bare Ru(0001) versus hydroxylated monoclinic ZrO2(-111), with 4.5 bridging OH per nm², initial uptake of bis(ethylcyclopentadienyl)ruthenium after the inhibitor bis(dimethylamino)dimethylsilane (100 Pa; a layer with a one-molecule gap in each cell wherever it stays), precursor at 10 Pa by transition-state theory on optB88-vdW//r²SCAN+rVV10 (no better than guessing on published processes) (remark: r2SCAN+rVV10 missed its lab check on sticking probabilities; first steps on ideal surfaces, not a film's selectivity; the limits are for a further step that takes 1 s or no time; this approach missed its lab check on selectivity; uptake on Ru(0001) may be too high; uptake on ZrO2 may be too low) => minimum log10 ratio of the uptake rate on Ru(0001) to that on ZrO2 at 150 °C 0.0, log10(uptake rate on Ru(0001) / uptake rate on ZrO2) at 150 °C, upper limit 20.6